Computed values

compound; case; method; remark; result
amorphous InGaZnO_x (In/Ga/Zn molar ratio 2/1/1); 36 In atoms, defect-free, quenched sample 8; r²SCAN; "not checked against measurements; a learned potential made the glass"; "mean initial-state In 1s BE shift of the 8 atoms with 5 O nearest neighbors (vs. the overall In mean) 0.05 eV; mean initial-state In 1s BE shift of the 25 atoms with 6 O nearest neighbors (vs. the overall In mean) -0.01 eV"
amorphous ternary oxide containing indium and zinc in a mole ratio of 2 to 1; 48 In atoms, defect-free, quenched sample 5; r²SCAN; "not checked against measurements; a learned potential made the glass"; "mean initial-state In 1s BE shift of the 21 atoms with 5 O nearest neighbors (vs. the overall In mean) 0.10 eV; mean initial-state In 1s BE shift of the 26 atoms with 6 O nearest neighbors (vs. the overall In mean) -0.10 eV"